First-principles data

With HSE06, we obtain for the B_Ga–Mn_Ga pair in α-GaN (charge +2, spin 1, about Cs symmetry, nucleus: Ga with 4 N at 1.93 to 2.01 Å, 3.18 Å from the atom with the most spin, mean of 2 alike) a ⁶⁹Ga quadrupole coupling constant of 19.9 MHz, an EFG asymmetry (Vxx − Vyy)/Vzz of 0.27, an atomic spin population (Voronoi partitioning) of 0.009 electrons, a Ns↑ − Ns↓ in the atom's PAW sphere of 0.003 electrons and an integrated p spin density inside the atomic PAW sphere of 0.007 electrons.
With r2SCAN on r2SCAN+rVV10 geometries, we obtain for Tc-doped 2H-MoTe2 (P63/mmc) with 4.17% of Mo sites substituted (5.4×10²⁰ cm⁻³) (bulk, neutral dopants in a periodic supercell, pristine r2SCAN+rVV10 lattice constants, C2v site symmetry, SOC neglected) (remark: not checked against measurements; another form is close in energy, and other methods may prefer it) a Tc character at the bottom of the conduction band of 8.6 % and an Ec(minority spin) − Ec(majority spin) of 0.024 eV.